DFT (r2SCAN) predicts that P substituting for O in scheelite SrWO4 (space group I41/a) (1 in 16) has a total magnetization of the cell of 1 Bohr magnetons and a maximum local spin moment of 0.326 Bohr magnetons. MACE-MPA-0 (machine-learned potential) gives HfNbCN (space group P3m1) a formation enthalpy of -1.1 eV atom⁻¹.